First-principles data

[r2SCAN+rVV10] HfTi2Ge (#63): density = 8.22 g/cm³, energy above competing phases = -1 meV/atom, cohesive energy = 5.73 eV/atom, states at Fermi level = 0.68 per eV per atom
[HSE06+D3] Cd5OS4 (Cmc21): volume = 22 Å³/atom